Simulation summary

1. GaSc3O6 (R-3), Cd(Sc) defect (site 1 of 2), sublattice concentration 1/12: DFT-PBE net spin magnetisation per cell 1 μB, maximum site-projected spin moment 0.092 μB
2. CuInSTe (R3m), Pt substituting for Cu, 1 in 7: DFT-PBEsol density of states N(E) averaged over approximately EF ± 0.4 eV 0.307 states/eV per atom
3. Co (001) (Fm-3m), 20.8 Å thick film: PW91 (remark: doubtful: it includes the strain energy of another functional's geometry) surface energy γ 2.80 J m-2 [experimental value: Co (Fm-3m): mean surface energy 1.95 J/m² (solid at melting point)]
4. PbHCl (P63/mmc), F(i)^{×} defect, 24-atom supercell: DFT (r2SCAN) density of states N(E) averaged over approximately EF ± 0.4 eV 0.119 states/eV per atom
5. MgCdSn2O6 (R3), N(O) defect (4-fold site), 8.33% N doping: DFT-PBEsol unit cell dimension a 5.422 Å, length of lattice vector c 14.50 Å, average nearest-neighbor distance at the 4-coordinate dopant site 2.183 Å, volume change per atom 1.047 %
6. h-MgO (11-20), 7.0 Å thick film: DFT-PBE theoretical direct band gap 2.982 eV [experimental value: bulk MgO (rock-salt, Fm-3m): band gap 8.0 eV (approximate value)]
7. Al3As2Sb (P3m1), neutral Al vacancy (site 3 of 6), 48-atom cell, from the pure elements: DFT (LDA) (remark: doubtful: it includes the strain energy of another functional's geometry) formation enthalpy 3.38 eV
8. Cu2O (Pn-3m): DFT-PBE (remark: doubtful: it includes the strain energy of another functional's geometry) formation enthalpy -0.35 eV per atom [experimental value: formation enthalpy -168.6 kJ/mol (cubic)]